| crystal | space group | system | theory | remark | log10 P (permeability in atoms/m/s, T = 100 °C) | log10 P (permeability in atoms/m/s, T = 400 °C) | log10 P (permeability in atoms/m/s, T = 800 °C) |
|---|---|---|---|---|---|---|---|
| TiAl3 | I4/mmm | H migration by the interstitial mechanism, no tunneling, in the fastest direction, within the (001) plane, under 1 bar of H2, as if the solution stayed dilute and no compound formed | r2SCAN + harmonic transition-state theory | not checked against measurements | 11.1 | 14.8 | 16.4 |
| TiSi₂ (titanium disilicide) | Fddd | N interstitial migration, a shortest and c longest, fastest direction ∥ [010], NH₃ and H₂ partial pressures of 1 bar each, dilute-solution approximation, neglecting compound formation | r2SCAN+rVV10 + harmonic transition-state theory on rescaled r2SCAN geometries and vibrations | not checked against measurements | -5.3 | 7.7 | 13.9 |
| W | Im-3m | Cl migration by the interstitial mechanism, under 1 bar each of HCl and H2, as if the solution stayed dilute and no compound formed | PBEsol + harmonic transition-state theory on rescaled r2SCAN geometries and vibrations | not checked against measurements | -103.5 | -49.9 | -25.0 |
| CuAl₂ (copper dialuminide) | I4/mcm | Br interstitial migration, parallel to [001], where diffusion is fastest, HBr and H₂ partial pressures of 1 bar each, dilute-solution approximation, ignoring compound formation | r2SCAN + harmonic transition-state theory | not checked against measurements; the small cell strains the interstitial, raising its energy; the small cell strains the saddle, raising its energy; the whole cell distorts at a saddle, so it may depend much on the cell's size; one saddle of the network is mostly a move of host atoms, with an assumed prefactor; one hop wasn't confirmed by a DFT saddle, so a barrier may be higher | -42.3 | -15.7 | -3.3 |